DFT results

Rh self-diffusion along the coincidence interface of Rh(111) with Ta-terminated WC-type TaN(0001), matched at 16:13 surface cells, rotated by 13.9°, TaN strained by 1.5% and 1.5% by RPBE (remark: the same calculation in r2SCAN missed its lab check; an idealized interface) -> migration barrier of the Rh vacancy (along [-101]) 1.26 eV, migration barrier of the Rh vacancy (along [1-21]) 1.26 eV, migration barrier of the Rh self-interstitial (along [-101]) 0.87 eV, migration barrier of the Rh self-interstitial (along [1-21]) 0.87 eV
Al₂O₃ on the Ga-terminated GaSb(001) surface, Al atom (bonded to 5 O at 1.79 to 1.97 Å; 1.4 Å into the amorphous Al2O3 from the interface) in a stack by r2SCAN ΔSCF on HSE06 geometries (remark: atoms' shifts narrowly missed their lab check; one small model of the interface; the frozen core made Al's shifts 12% off in test molecules) -> core-level Al 2p binding-energy shift (relative to the mean line inside the amorphous Al2O3) -0.18 eV
the gas-phase reaction NbF4 → NbF3 + F by ωB97M(2)//PBE0-D3(BJ) (remark: not checked against measurements; a ground state's spin is unsure) -> reaction enthalpy at 298 K 552.4 kJ/mol
bare NiSi(010), in the setting Pnma, whose b is the shortest axis, Mo atom (bonded to 6 F) of intact adsorbed MoF6, coverage 0.89 per nm² by PBEsol ΔSCF on r2SCAN+rVV10 geometries (remark: its lab check passed, but had no case like this; the thin slab distorts; the surface is metastable, as it has a lower form; partly dissociated, with a bond stretched by over 18%; its calibration, in a metal, may not carry over; at best metastable, as a reacted form is lower; about the mean of a spin-split line; less sure for a transition metal in a compound) -> core-level Mo 3d5/2 binding energy (from the Fermi level, calibrated to one measured line) 229.73 eV
breaking of the Ge-O bond in a cluster model of GeO₂, Ge(OH)₃-OGeH₃, by aqueous H₂O₂ along a pathway that preserves the latter's O-O bond, associative pathway, 3 additional explicit waters, etchant concentration 1 mol/L by ωB97M-V/SMD//B3LYP-D4 (remark: this method missed its lab check) -> Gibbs energy barrier at 25 °C (largest rise from the reactants or any minimum reached first) 55.4 kJ/mol, log10 of the Eyring rate per bond in s⁻¹ (25 °C, 1 mol/L of etchant) 3.1, log10 of the second-order Eyring rate constant per bond in L mol⁻¹ s⁻¹ (25 °C, dilute limit) 3.1
rutile-phase TiO₂ doped substitutionally with 1 Ga in place of Ti and interstitially with 1 H per 16 formula units, most stable of the configurations considered, sp. gr. P1, a ≤ b (ideal rutile axes), single domain at 0 K, cell fixed at its stress-free shape and volume by DFT (LDA) (remark: the same calculation in r2SCAN+rVV10 missed its lab check; the rutile cell can't hold a distortion that may lower it; functionals disagree over twofold along one direction; undoped rutile TiO2 comes out much too soft) -> lowest principal static permittivity 108, middle principal static permittivity 135, highest principal static permittivity 231
bare Ru(0001) slab, reaction Ru(tmm)(CO)3 → Ru(tmm)(CO)2* + CO* (Ru(tmm)(CO)3 = tricarbonyl(trimethylenemethane)ruthenium) at a full inhibitor layer of thiophene (bound by thiophene → C4H4S*; 2.5 per nm²), less one molecule per cell,, 1.57 nm² of surface per supercell by r2SCAN+rVV10 (remark: not checked against measurements; from a constrained structure, not a true saddle; the inhibitors move aside, over an unknown barrier; the top may be a constrained point on the way into the layer) -> transition-state energy (relative to the separated reactants) -0.36 eV, shift of the transition-state energy by the inhibitor (inhibited less uninhibited surface, each at its best site) 3.58 eV
the gas-phase dissociation Hf(OH) → Hf + OH by r2SCAN-D4//ωB97X-D3(BJ) (remark: not checked against measurements; an atom's spin-orbit lowering may be too small) -> bond dissociation energy at 0 K 5.62 eV
MeOH adsorbed on bare monoclinic HfO2(001), non-dissociative adsorption, θ = 0.95 nm⁻² by r2SCAN+rVV10 (remark: the surface is metastable, as it has a lower form; at best metastable, as a reacted form is lower in r2SCAN+rVV10) -> shortest bond from adsorbate O to surface Hf 2.31 Å, shortest hydrogen bond (O-H···O, from the adsorbate's H to the acceptor) 1.62 Å, largest change in O-H bond length on adsorption 0.057 Å, largest change in C-O bond length on adsorption 0.031 Å, largest change in C-H bond length on adsorption -0.006 Å
gaseous HfCl3⁺, singlet, cation of: hafnium trichloride by ωB97X-D3(BJ) -> Hirshfeld charge on the Hf atom 1.08 e, Hirshfeld charge on each Cl atom -0.03 e
amorphous Si₄₀O₄₀N₁₈C₁₀H₁₄ cell representing SiOCN with 11 at.% H, one He atom by PBE0-D3(BJ) on r2SCAN+rVV10 geometries (remark: not checked against measurements; the glass is a bond-switching model) -> solution energy at the lowest site (from the free gas, negative if bound, median over 5 cells) -0.05 eV
oxygen vacancy in TiN(001)/amorphous Al₂O₃/TiN(001) capacitor stack with 5.2 nm⁻² of additional oxygen, distance to the outermost electrode plane 1.9 Å, interface 1, neighbours: 2 Al, 1 Ti, sheet density 8.6×10¹³ cm⁻² by LAK (remark: one site in one model) -> number of Bader electrons that the electrode gains from the defect 0.77